Simulation summary

HSE06@PBE predicts that a sheet of Ge3S4Se2 (remark: doubtful) has an ionization energy of 6.10 eV.
DFT (PBE) predicts that a two-dimensional (2D) nanosheet of ordered Hf$_{0.5}$Ti$_{0.5}$Se$_{2}$ (+0.75% biaxial strain in its plane) has an ionization energy of 5.33 eV.
DFT (PBE) predicts that a two-dimensional (2D) nanosheet of ScBCO (on the lattice of InBCO) (remark: doubtful) has an ionization energy of 4.79 eV.
hybrid DFT (HSE06) gives a two-dimensional (2D) nanosheet of Hf$_{3}$S$_{5}$Se an ionization energy of 6.71 eV.
DFT (PBEsol) gives a sheet of HfSTe (+0.75% biaxial strain in its plane) an ionization energy of 5.35 eV.
DFT (r2SCAN) gives a two-dimensional (2D) nanosheet of ordered Sn$_{0.5}$Ge$_{0.5}$Bi$_{2}$Te$_{4}$ (remark: doubtful) an ionization energy of 5.30 eV.
DFT (r2SCAN) gives a two-dimensional (2D) nanosheet of HfSnSeS$_{3}$ (+1.6% uniaxial strain in its plane, at right angles to a shortest lattice vector) an ionization energy of 6.79 eV.
WC predicts that a two-dimensional (2D) nanosheet of WSeTe (remark: doubtful) has an ionization energy of 5.42 eV.
r2SCAN+rVV10 gives a two-dimensional (2D) nanosheet of ZrNBr an ionization energy of 6.63 eV.
DFT (PBE) gives a sheet of CoCl2 (+1.2% biaxial strain in its plane) an ionization energy of 6.37 eV.
HSEsol gives a two-dimensional (2D) nanosheet of GaHO$_{2}$ (on the lattice of AuHO2) an ionization energy of 6.97 eV.
HSE03 gives a two-dimensional (2D) nanosheet of TiZr$_{2}$S$_{6}$ an ionization energy of 6.57 eV.